Simulation summary

compound & symmetry & system & method & remark & result \\
\hline
InGa3BP5 (11-20) & R3m & 7.6 Å thick & HISS & doubtful: it includes the strain energy of another functional's geometry & E_surf 0.6 J m-2 \\
RbSrCl2Br (100) & P4/mbm & 11.4 Å thick & HSE06 & - & electron affinity 1.9 eV \\
Hf2Pt2AlSb & I-42d & - & PBEsol & doubtful & reciprocal of the direction-averaged inverse hole effective mass 0.596 m0 \\
RhPdBi4 (101) & P4/mmm & 15.4 Å thick & HSE06 & - & density of electronic states g(E) within roughly 0.2 eV on either side of the Fermi level 0.481 states/eV per atom \\
RhCoNiAl3 & P3m1 & - & PET-OMat-S (machine-learned potential) & - & average volume per atom 13 Å³ per atom \\
ZrNbNiP & P21/m & neutral Zr vacancy, 32-atom cell, from the pure elements & MACE-MPA-0 (machine-learned potential) & - & ΔEf 3.4 eV \\
NbSe5 & Cmcm & two-dimensional crystal, 3 ML & r2SCAN & doubtful & E_vac − EF 4.4 eV \\
Sc4GeTe3 & Cmmm & As-for-Ge substitution, 1 out of 4 & r2SCAN & - & a-axis lattice constant 8.269 Å; unit cell dimension b 11.62 Å; lattice constant c 4.071 Å; doped-site bond distance d_avg, averaged over the 6 nearest neighbours 2.718 Å; per-atom volume change ΔV/V0 -0.151 % \\
ordered GeS0.5Te0.5 (100) & P21/m & 11.5 Å thick & HSE06 & - & ionization potential (IP) 4.8 eV \\
Cr3N2 & - & slab model of the (0001) surface, about 7 Å thick, with phosphorus in place of the outermost nitrogen & PBEsol & - & average nearest-neighbour interatomic distance 1.926 Å; distance between the outermost atomic planes 7.755 Å; substituent–host NN distance in the slab 2.240 Å \\
ordered Hf0.5Zr0.5Zn2 (100) & Immm & 6.4 Å thick & HSE06 & - & calculated band gap Eg 0.0 eV \\
K2Ca2SbBi & P4mm & neutral K vacancy (next to 1 Sb), 24-atom cell, from the pure elements & PBEsol & - & ΔEf 2.2 eV \\
ZrSi2C3 & Pmm2 & neutral Zr self-interstitial, vs. pure elements, 24 atoms/cell & PET-OMAD-S (machine-learned potential) & - & ΔEf 1.2 eV \\
Cs4ZnCd3As4 & I-42m & - & PET-OMAD-S (machine-learned potential) & - & average volume per atom 30 Å³ per atom \\
Zr5P2Se4 & C2/m & neutral P-on-Se antisite (6-fold site), supercell of 33 atoms & HSE06+D3(BJ) & - & density of electronic states g(E) within roughly 0.4 eV on either side of the Fermi level 0.285 states/eV per atom \\
TiFeSi & Pnma & - & BEEF-vdW & - & density of electronic states g(E) within roughly 0.4 eV on either side of the Fermi level 0.551 states/eV per atom \\